Simulation summary

Crystal  Space group  Method  Remark  Result
ordered Hf0.6Zr0.4N  R-3m, No. 166  LDA  -  electronic density of states near the Fermi level (within about 0.2 eV) 0.328 states/eV per atom
HfN5Nb2WZr  Imm2, No. 44  r2SCAN  doubtful: it includes the strain energy of another functional's geometry  E_f -1.25 eV per atom